Calculated properties

Q: What does PBEsol+D3(BJ) give for a freestanding sheet of Ga₈Se₅Te₂S?
A: The directionally averaged hole effective mass (harmonic mean) is 2.325 m_e.

Task: estimate the DFT-r2SCAN result for the (11-20) face of trigonal Zn₄S₃Te (P3m1) (3.9 Å thick) (remark: doubtful: it includes the strain energy of another functional's geometry).
Answer: γ_surf 0.28 J/m²

Task: estimate the DFT-r2SCAN result for Sb substituting for As (site 2 of 5) in In6PAs5 (P3m1) (1 in 20).
Answer: cell parameter a 4.310 Å, c-axis lattice parameter 21.09 Å, doped-site bond distance d_avg, averaged over the 4 nearest neighbours 2.763 Å and relative change in volume per atom 0.932 %

Task: estimate the PBE+D3(BJ) result for a freestanding sheet of rhombohedral BiSbSeTe₂ (R3m) (2-layer-thick film) (remark: doubtful).
Answer: CBM depth below vacuum 4.43 eV